Formula; Case; Functional; Remark; IR intensity per cell with the field normal to the surface [km/mol]
amorphous SiO2 with a surface OH density of 4.1 nm⁻²; "band of the C-C stretch of CH bonded to two C and Hf (the lower in wavenumber of 2 such; one mode per cell) at the reacting site after the step O-H* + O-Hf(C5H5)(NMe2)2* → (O)2Hf(C5H5)(NMe2)* + HNMe2 (earlier: HfCp(NMe2)3 binds at O-H and loses NMe2 as HNMe2), 1.5 nm² surface cell"; r²SCAN+rVV10; "not checked against measurements; one small patch, and a learned potential made the glass; the product may have lower forms"; 1.4
β-Si3N4(0001) with NH2 and NH coverages of 6.0 and 6.0 nm⁻²; band of the symmetric N-C stretch of CH3 bonded to N (2 modes per cell) at the reacting site before the step N-Hf(NH2)(NMe2)2* + NH3 → N-Hf(NH2)2(NMe2)* + HNMe2 (earlier: Hf(NMe2)4 binds at N-H and loses NMe2 as HNMe2, then NH3 replaces the grafted group's NMe2 with NH2, releasing HNMe2), 1.5 nm² surface cell; rev-vdW-DF2; not checked against measurements; 0.7
hydroxylated m-HfO2(-111) with 2.3 terminal and 2.3 bridging OH groups per nm²; "band of the Mo-O stretch of O bonded to two Hf and Mo (mixed with the symmetric Hf-O stretch of O bonded to two Hf and Mo; one mode per cell) at the reacting site before the step O-MoF5* + H2O → O-MoF4(OH)* + HF (earlier: MoF6 binds at O-H and loses F as HF), 1.3 nm² surface cell"; rev-vdW-DF2; "not checked against measurements; other bonds also changed, which the equation doesn't show"; 150
bare buckled-dimer Ge(100)-p(2×2) surface; band of the umbrella of CH3 bonded to N (4 modes per cell) at the reacting site after the step Hf(NEtMe)4 → Hf(NEtMe)3* + NEtMe*, 1.3 nm² surface cell; rev-vdW-DF2; "not checked against measurements; the product may have lower forms"; 5.0
hydroxylated α-Al2O3(0001) (15.3 bridging OH/nm²); "band of the O-H stretch of weakly hydrogen-bonded OH bonded to two Al (the higher in wavenumber of 2 such; one mode per cell) at the reacting site after the step O-SiMe3* + Al2Me6 → O-Al2Me5* + SiMe4 (earlier: SiMe3(NMe2) binds at O-H and loses NMe2 as HNMe2), 1.4 nm² surface cell"; r²SCAN+rVV10; "not checked against measurements; the product may have lower forms"; 30
pristine Ru(0001); "band of the bend of CH bonded to two C and Co (mixed with the skeletal bend at CH bonded to two C and Co; the 6th highest in wavenumber of 6 such; 5 modes per cell) at the reacting site after the step CoCp(CO)2 → Co(C5H5)(CO)* + CO*, 1.0 nm² surface cell"; r²SCAN+rVV10; "not checked against measurements; the product may have lower forms"; 34
hydroxylated (-111) surface of monoclinic ZrO2 with 4.5 bridging OH groups per nm²; "band of the Zr-O stretch of O bonded to Hf and Zr (mixed with the antisymmetric Zr-O stretch of O bonded to Hf and three Zr; the lower in wavenumber of 2 such; one mode per cell) at the reacting site after the step O-H* + O-HfCl3* → (O)2HfCl2* + HCl (earlier: HfCl4 binds at O-H and loses Cl as HCl), 1.3 nm² surface cell"; rev-vdW-DF2; "not checked against measurements; the product may have lower forms; less sure, as it couples to atoms that were held"; 8.4
pristine Cu(110); "band of the rock of CH3 bonded to N (the 2nd highest in wavenumber of 4 such; one mode per cell) at the reacting site after the step SiMe3(NMe2) → SiMe3* + NMe2*, 1.1 nm² surface cell"; rev-vdW-DF2; "not checked against measurements; the product may have lower forms"; 0.0